According to DFT-LDA, Hg2SSe [Cm, monoclinic] (+1.2% isotropic strain within the (001) plane) has an energy relative to the unstrained cell of 1.477 meV/atom and a mean in-plane stress, positive in tension of 0.747 GPa. According to MACE-MPA-0 (machine-learned potential), zinc chromite [Fd-3m, cubic] (+2.4% isotropic strain within the (001) plane) (remark: not the ground state) has an energy relative to the unstrained cell of 8.236 meV/atom and a mean in-plane stress, positive in tension of 5.054 GPa. At the MACE-MPA-0 (machine-learned potential) level, a nanosheet of In2SeS (ΔL/L0 = +4% along the in-plane direction orthogonal to a shortest lattice vector, other dimensions clamped) shows an energy relative to the unstrained cell of 9.604 meV/atom and a uniaxial stress, positive in tension of 2.118 N/m. At the EAM (force field) level, hcp Co [P63/mmc] (+2% uniaxial strain along [0001], other dimensions held) shows an energy relative to the unstrained cell of 4.563 meV/atom and a uniaxial stress, positive in tension of 6.287 GPa. According to DFT (PBEsol), HgZn2SeTe2 [P3m1, trigonal] (+4.5% (10-10) biaxial strain, out-of-plane dimension fixed) has an energy relative to the unstrained cell of 36.56 meV/atom and a mean in-plane stress, positive in tension of 4.225 GPa. According to SevenNet-l3i5 (machine-learned potential), Ga2LuAlO6 [R3, rhombohedral] ([0001] axis strained uniaxially by -1%) has an energy relative to the unstrained cell of 0.719 meV/atom and a uniaxial stress, positive in tension of -2.211 GPa. At the PBE+D4 level, AgAsO3 [C2/c, monoclinic] (shear strain of +5.4% between the [100] and [010] directions) (remark: doubtful: it includes the strain energy of another functional's geometry) shows an energy relative to the unstrained cell of 0.743 meV/atom. According to PET-OMAD-S (machine-learned potential), hexagonal tungsten trioxide [P6/mmm, hexagonal] ([1-100] axis strained uniaxially by +1%) has an energy relative to the unstrained cell of 1.603 meV/atom and a uniaxial stress, positive in tension of 3.433 GPa. At the DFT-LDA level, In2Ga3AlAs6 [P3m1, trigonal] (+1% (0001) biaxial strain, out-of-plane dimension fixed) shows an energy relative to the unstrained cell of 2.366 meV/atom and a mean in-plane stress, positive in tension of 1.552 GPa. At the rev-vdW-DF2 level, Ge4SSe2Te [Pm, monoclinic] (+1% (001) biaxial strain, out-of-plane dimension fixed) shows an energy relative to the unstrained cell of 1.231 meV/atom and a mean in-plane stress, positive in tension of 0.900 GPa. At the vdW-DF-cx level, barium triselenide [P-42_1m, tetragonal] (+2.25% (001) biaxial strain, out-of-plane dimension fixed) shows an energy relative to the unstrained cell of 8.298 meV/atom and a mean in-plane stress, positive in tension of 2.077 GPa. At the PET-OMAD-S (machine-learned potential) level, Li8HfO6 [R-3, rhombohedral] (+3.6% isotropic strain within the (0001) plane) shows an energy relative to the unstrained cell of 12.99 meV/atom and a mean in-plane stress, positive in tension of 6.239 GPa. At the r2SCAN meta-GGA level, CuBiOTe [P4/nmm, tetragonal] (+2% isotropic strain within the (100) plane) shows an energy relative to the unstrained cell of 5.855 meV/atom and a mean in-plane stress, positive in tension of 2.479 GPa. At the SevenNet-l3i5+D3(BJ) (machine-learned potential) level, Sn4S7Se [Cm, monoclinic] (+3% (100) biaxial strain, out-of-plane dimension fixed) shows an energy relative to the unstrained cell of 17.51 meV/atom and a mean in-plane stress, positive in tension of 3.688 GPa. According to PET-MAD-S 1.6 (machine-learned potential), Zn5S2Se2Te [R3m, rhombohedral] (+0.8% isotropic strain within the (10-10) plane) has an energy relative to the unstrained cell of 1.057 meV/atom and a mean in-plane stress, positive in tension of 0.924 GPa. According to PET-OMat-S (machine-learned potential), AgCuS2 [P2_1/c, monoclinic] (+1.5% (001) biaxial strain, out-of-plane dimension fixed) (remark: doubtful: it relaxed to a cell whose proportions differ from the given one's by over 8%) has an energy relative to the unstrained cell of 3.048 meV/atom and a mean in-plane stress, positive in tension of 1.672 GPa.